DFT results

[DD-r2SCAN] monoclinic hafnium(IV) oxide, Ta in an interstitial position (Ta_i), in its lowest form at each charge (remark: the supercell may bias an open shell's anisotropy; not checked against measurements): strain derivative of the formation energy in charge state 0 under tensile biaxial strain in the (001) plane = -255 meV/%, slope of defect formation energy vs. axial tensile strain, uniaxial stress in the [100] direction, q = 0 = -119 meV/%
[r²SCAN] beta-gallium sesquioxide in C2/m, Zn-for-Ga substitution paired with a Zn-for-Ga substitution (Zn_Ga–Zn_Ga), in its lowest form at each charge (remark: its two charges lie on unlike sites or axes; not checked against measurements): transition level ε(0/-1) measured from the VBM = 0.17 eV, pressure coefficient of ε(0/-1) − E_V = -16 meV/GPa, linear pressure coefficient of E_CBM − ε(0/-1) = 61 meV/GPa